Calculated properties

compound & space group & method & remark & surface-to-bulk band gap ratio (semilocal DFT) [%] \\
\hline
Nd3AsSe3 & R3c & derived from a search for surface states (r2SCAN+rVV10) & may differ on a face or cut of like energy; 4f levels left out & 99 \\